First-principles data

Cu4ZnTa3O12 in R3 | r²SCAN+U | ρ: 8.06 g/cm3 | decomposition energy (negative if stable): 70 meV per atom